Computed values

## amorphous In-Ga-Zn oxide (In:Ga:Zn = 1:3:2), O atom (bonded to 1 In, 2 Ga and 1 Zn at 1.92 to 2.10 Å), defect-free, quenched sample 1
HSE06 on r2SCAN geometries results
remark: such values missed their lab check; a learned potential made the glass
C_Q(¹⁷O): 2.64 MHz

## amorphous In-Ga-Zn oxide (In:Ga:Zn = 3:1:2), O atom (bonded to 2 In and 2 Zn; to 1 In and 3 Zn without the defect; 3.42 Å from the defect) at interstitial H (charge +1; as a hydroxyl; nearest metals Zn at 2.5 Å, Ga at 2.5 Å, In at 2.6 Å, In at 2.8 Å and In at 2.9 Å)
HSE06 on r2SCAN geometries results
remark: such values missed their lab check; a learned potential made the glass; the sign means little, as η is near 1
C_Q(¹⁷O): 1.75 MHz

## a-InGaZnO (In:Ga:Zn = 10:1:1), O atom (bonded to 2 In and 1 Ga; 2.89 Å from the defect) at an O vacancy holding two H (charge +2; as one H on metal and a hydroxyl; the missing O was bonded to 3 In; nearest metals In at 1.8 Å, In at 2.3 Å, In at 2.3 Å, In at 3.2 Å and In at 3.6 Å)
r²SCAN results
remark: such values missed their lab check; a learned potential made the glass
C_Q(¹⁷O): 4.98 MHz
electric-field-gradient (EFG) asymmetry η: 0.64

## amorphous InGaZnO₄ (a-InGaZnO₄), O atom (bonded to 1 In, 1 Ga and 1 Zn; 3.53 Å from the defect) at an O vacancy holding two H (charge 0; as two H on metals; the missing O was bonded to 2 Ga and 1 Zn; nearest metals Ga at 1.9 Å, Zn at 2.1 Å, Ga at 2.5 Å, Ga at 3.1 Å and Zn at 3.4 Å)
r²SCAN results
remark: such values missed their lab check; a learned potential made the glass
C_Q(¹⁷O): 5.21 MHz
electric-field-gradient (EFG) asymmetry η: 0.74

## amorphous In-Ga-Zn oxide (In:Ga:Zn = 1:2:1), O atom (bonded to 1 In and 2 Ga; 3.60 Å from the defect) at an O vacancy (charge 0; the missing O was bonded to 1 Ga and 3 Zn; nearest metals Zn at 1.5 Å, Zn at 1.6 Å, Zn at 1.6 Å, Ga at 2.7 Å and In at 3.5 Å)
r²SCAN results
remark: such values missed their lab check; a learned potential made the glass
C_Q(¹⁷O): 5.15 MHz
electric-field-gradient (EFG) asymmetry η: 0.48

## amorphous In-Ga-Zn oxide (In:Ga:Zn = 2:1:3), O atom (bonded to 1 In, 2 Ga and 1 Zn at 1.96 to 2.28 Å), defect-free, quenched sample 1
r²SCAN results
remark: such values missed their lab check; a learned potential made the glass
C_Q(¹⁷O): 2.01 MHz
electric-field-gradient (EFG) asymmetry η: 0.86

## a-InGaZnO (In:Ga:Zn = 1:1:2), O atom (bonded to 1 In and 2 Zn; 3.62 Å from the defect) at an O vacancy holding one H (charge -1; as H on metal; the missing O was bonded to 1 In, 1 Ga and 2 Zn; nearest metals In at 1.7 Å, In at 2.1 Å, Zn at 2.2 Å, Ga at 2.7 Å and Zn at 3.2 Å)
LAK on r2SCAN geometries results
remark: such values missed their lab check; a learned potential made the glass; metals trap two of the electrons, and in HSE06 such forms are almost never as stable as charge +1; includes a lasting rearrangement of the glass
C_Q(¹⁷O): 4.46 MHz

## amorphous In₂O₃ (a-In₂O₃), O atom (bonded to 4 In; 3.31 Å from the defect) at interstitial H (charge -1; as a hydroxyl; nearest metals In at 2.3 Å, In at 2.6 Å, In at 2.7 Å, In at 2.8 Å and In at 3.0 Å)
r²SCAN results
remark: such values missed their lab check; a learned potential made the glass; it may ionize in a larger cell; metals trap two of the electrons, and in HSE06 such forms are almost never as stable as charge +1; includes a lasting rearrangement of the glass
C_Q(¹⁷O): -1.24 MHz
electric-field-gradient (EFG) asymmetry η: 0.61